DFT results

At the r²SCAN level, an O atom (bonded to 3 In; 2.72 Å from the defect) at an O vacancy holding two H (charge +2; as one H on metal and a hydroxyl; the missing O was bonded to 2 In and 1 Ga; nearest metals Ga at 1.9 Å, In at 2.0 Å, In at 2.3 Å, Ga at 3.3 Å and Zn at 3.6 Å) in amorphous InGaZnO4 cooled from the melt at 3 K/ps (remark: such values missed their lab check; a learned potential made the glass) shows a ¹⁷O NMR quadrupolar coupling parameter C_Q of 3.37 MHz and a quadrupolar asymmetry parameter ηQ of 0.49.